DFT results

P-AuBr (-1.2% biaxial strain in the (001) plane) was studied in PBE+D3(BJ), where its energy relative to the unstrained cell equals 0.808 meV/atom and its mean in-plane stress, positive in tension equals -0.386 GPa. Within rev-vdW-DF2, a two-dimensional structure of WAsBr (-0.5% biaxial strain in its plane) (remark: doubtful) is found to have a density of states within about 0.2 eV of the Fermi level of 0.265 states/eV per atom. Within DFT-LDA, ScMn6Sn6 (P6/mmm) is found to have a magnetic moment of 1.0 μB per atom. Within GGA-PBEsol, SnSSe (Cm) is found to have a volume of 25 Å³ per atom.